Computed values

When FNSn (space group F-43m) is calculated with DFT (r2SCAN), the calculated smallest direct gap is 0.860 eV.
When Al2As3Ga4P3 (space group Pm) is calculated with DFT-PBE (remark: doubtful: it includes the strain energy of another functional's geometry), the formation energy is -0.4 eV per atom.